Simulation summary

With DFT-r2SCAN, we obtain for BaAg₂Al (space group R3̄m) a lattice constant a of 4.614 Å, a lattice constant c of 17.50 Å, a density of 5.867 g/cm³, a mean distance to the nearest neighbour of 2.879 Å and a shortest distance between two atoms of 2.707 Å.